DFT results

Crystal, Symmetry, System, Method, Remark, Density of states within about 0.4 eV of the Fermi level [states/eV per atom]
barium titanium niobium oxide Ba2TiNbO6, P4/mmm, "Ti(i)[0] center, periodic cell with 30 atoms", r²SCAN, -, 0.293
ZrOsAs, P31m, "Sb substituting for As (next to 6 Os and 3 Zr), 1 in 9", GGA-PBEsol, "doubtful: the cells may differ in a second way, such as a distortion that only some of them made, so their differences needn't come from the stated change", 0.469